| formula | space group | system | theory | lattice constant a [Å] | lattice constant b [Å] | lattice constant c [Å] | mean distance from the doped site to its 6 nearest neighbours [Å] | change in volume per atom [%] |
|---|---|---|---|---|---|---|---|---|
| thortveitite-type In2Ge2O7 | C2/m | Te substituting for In, 1 in 8 | r²SCAN | 6.783 | 8.830 | 4.915 | 2.220 | 1.049 |